- tetragonal Ca2MnGe2O7 (P-42_1m, tetragonal): PBE+U formation enthalpy -2.58 eV per atom
- rhombohedral Rb2K2MgBi2 (R-3m, rhombohedral): MACE-MPA-0 (machine-learned potential) formation enthalpy -0.28 eV per atom
- tetragonal aluminium(I) oxide (I4_1/amd, tetragonal): DFT-HSE06 (remark: doubtful: it includes the strain energy of another functional's geometry) formation enthalpy -1.15 eV per atom
- orthorhombic HfPt6Al (Amm2, orthorhombic): MACE-MPA-0 (machine-learned potential) formation enthalpy -0.92 eV per atom
- monoclinic GeCl3F3Si (C2/m, monoclinic): DFT (LDA) (remark: doubtful: it includes the strain energy of another functional's geometry) formation enthalpy -1.80 eV per atom
- tetragonal Fe2AlS2 (I4/mmm, tetragonal): SCAN (remark: doubtful: it includes the strain energy of another functional's geometry) formation enthalpy -0.02 eV per atom
- tetragonal CeCu2P2 (I4/mmm, tetragonal): DFT-PBEsol formation enthalpy -0.77 eV per atom
- monoclinic PNO2Br6 (C2/m, monoclinic): rev-vdW-DF2 formation enthalpy -0.25 eV per atom